Computed values

crystal, system, functional, remark, "most-stable-site segregation energy, bulk RuAl same-site reference, negative when bound [eV]"
interstitial O at the Σ3 (111)[1-10] symmetric tilt grain boundary in CsCl-type RuAl, 1.62 solute atoms per nm², DFT (r2SCAN), not checked against measurements, -0.62